Simulation summary

Within HSE06 ΔSCF on r2SCAN+rVV10 geometries, a C atom (in a molecule with no bond to the surface; bonded to H, C and N; one of 2 alike) of intact adsorbed imidazole on α-cristobalite SiO2(101) with 4.9 single silanols per nm² (coverage 0.61 per nm²) (remark: its lab check passed, but had no case like this) is found to have a core-level C 1s binding energy (from the vacuum level of the adsorbate-free surface, calibrated to one measured line) of 290.83 eV.